First-principles data

With GGA-PBE, we obtain for ordered Sc₀.₅In₀.₅N [C2/m] a calculated smallest direct gap of 1.201 eV.